Calculated properties

## unpassivated silicon (100) in the p(2×2) tilted-dimer structure, C atom (bonded to 2 O and C, and to Si of the surface) of intact adsorbed acetic acid, coverage 0.85 per nm²
PBEsol ΔSCF on r²SCAN+rVV10 geometries results
remark: not checked against measurements
ΔE_B(C 1s) relative to C coordinated by 2 O and one C in AcOH gas: -3.43 eV

## pristine Mo(110), C atom (bonded to O and 2 C, and to Mo of the surface; C-O 1.46 Å, C-C 1.47 to 1.50 Å, C-surface Mo 2.16 Å) of intact adsorbed hexafluoroacetylacetone (enol), coverage 0.89 per nm²
r²SCAN ΔSCF on r²SCAN+rVV10 geometries results
remark: not checked against measurements
core-level C 1s binding-energy shift (relative to C bonded to O and 2 C in gaseous Hhfac, 1.31, 1.36 and 1.52 Å from its heavy neighbours, after adding the adsorbate-free surface's work function): -3.65 eV
initial-state part of the C 1s shift (relative to C bonded to O and 2 C in gaseous Hhfac, 1.31, 1.36 and 1.52 Å from its heavy neighbours, after adding the adsorbate-free surface's work function): -0.82 eV
final-state (screening) part of the C 1s shift (relative to C bonded to O and 2 C in gaseous Hhfac, 1.31, 1.36 and 1.52 Å from its heavy neighbours, after adding the adsorbate-free surface's work function): -2.83 eV